Measurements on Al2Se3 (wurtzite, P63mc) find a band gap of 3.1 eV (298 K).
Q: What does GW (G₀W₀@r2SCAN) give for Al₂Se₃ (aluminum selenide) (#44)?
A: The calculated minimum direct energy gap is 2.741 eV.

Q: What does DFT (r2SCAN) give for the (110) surface of MgCu₂SiS₂Se₂ (#42) (thickness t = 8.3 Å)?
A: The calculated minimum direct energy gap is 1.195 eV.